{"compound": "3R-NbS2", "space_group": "R3m", "method": "r2SCAN+rVV10", "density [g/cm^3]": 4.40, "E_compound − E_competing phases [meV/atom]": 0, "measured": "density 4.4 g/cm³ (rhombohedral, 298 K)"}
{"compound": "Ti15CrCu8O4", "space_group": "R-3m", "system": "double counting: fixed, bands: pbesol, kelvin: 600", "method": "PBEsol+DMFT at 600 K with a fixed double counting", "share of the density of states projected onto magnetic ions at the poorer gap edge in dynamical mean-field theory (0 if there is no gap or a wide band sets it) [%]": 0.00}
{"compound": "TiWB₂", "space_group": "Pmc2₁", "method": "PBEsol", "shear elastic modulus [GPa]": 236, "Young's modulus [GPa]": 560}
{"compound": "HoCdMnScO₆", "space_group": "Pc", "method": "r2SCAN+U", "density [g/cm^3]": 7.04, "E_compound − E_competing phases [meV/atom]": 31}
{"compound": "RuIrO₃", "space_group": "P1", "method": "r2SCAN", "volume per atom [Å^3/atom]": 11.0}
{"compound": "AlVO4", "space_group": "P3121", "method": "G0W0 with the Bethe-Salpeter equation (from r2SCAN)", "computed optical gap E_opt from G_0W_0 plus the Bethe-Salpeter equation [eV]": 3.84, "G0W0-BSE energy of the first direct exciton [eV]": 3.84, "computed E_b of the optical-gap exciton [eV]": 2.65}
{"compound": "KNa2Tl5Co4W4O20", "space_group": "P1", "method": "r2SCAN+U", "bulk modulus B [GPa]": 40}
{"compound": "MgSi₅", "space_group": "P31m", "method": "PBEsol", "volume per atom [Å^3/atom]": 19.8}